Calculated properties

HSE06@PBE gives a 2D slab of Ga6TeSe2S3 (remark: doubtful) an IP of 6.56 eV. HSE06@PBE gives tetragonal Al2InAs3 (100) (space group I-4m2, no. 119) (4.1 Å thin film) an IP of 5.70 eV. HSE06@PBE predicts that tetragonal ordered KCl0.5Br0.5 (110) (space group P4/mmm, no. 123) (6.6 Å thin film) has an IP of 7.05 eV. PBE+D3(BJ) predicts that a 2D slab of γ-InSe (space group R3m, no. 160) (2-layer stack) has an IP of 5.62 eV. PBEsol gives the (001) surface of GeSiO4 (space group P21/c) (7.0 Å film) an IP of 7.18 eV. HSEsol gives hexagonal AuNaTe (11-20) (space group P6_3/mmc, no. 194) (9.4 Å thin film) an IP of 5.82 eV. HSE06@PBE predicts that the (0001) surface of α-Ga2O3 (space group R-3c) (9.0 Å film) has an IP of 8.23 eV. PBE+D3 gives tetragonal AgO4I (100) (space group I-42m, no. 121) (5.2 Å thin film) an IP of 6.68 eV. PBE predicts that monoclinic NbLaBa2O6 (010) (space group C2/m, no. 12) (12.1 Å thin film) has an IP of 4.70 eV. PBE0@PBE gives B3 ZnO (110) (6.5 Å thin film) an IP of 7.91 eV. When ZnO (P63mc) is measured, the ionisation energy is 7.3 eV (n-type, photoelectric emission). PBEsol gives the (110) surface of SnGeSi (space group C2/m) (7.9 Å film, hydrogen-capped) an IP of 4.94 eV. rVV10 predicts that a 2D slab of α-SnS (space group Pnma, no. 62) (thickness 1 layer) has an IP of 4.77 eV. As measured, SnS (Pnma) has an ionisation energy of 4.71 eV (single crystal, 300 K, XPS).